α-Al2O3, substitutional Ni on the Al site, charge -2, spin 1/2, about C1 symmetry, nucleus: Al with 6 O at 1.81 to 2.07 Å, 2.76 Å from the atom with the most spin by DD-PBE0 on HSE06 geometries (remark: the sign means little, as η is near 1) → quadrupole coupling eQVzz/h of ²⁷Al 2.93 MHz
wurtzite AlN (space group P63mc), Pt on Al's site, charge -2, spin 1/2, about C1 symmetry, nucleus: Al with 4 N at 1.82 to 1.90 Å, 3.02 Å from the atom with the most spin by DD-PBE0 on HSE06 geometries → quadrupole coupling eQVzz/h of ²⁷Al -4.97 MHz, net spin on the atom (in its Voronoi cell) 0.010 electrons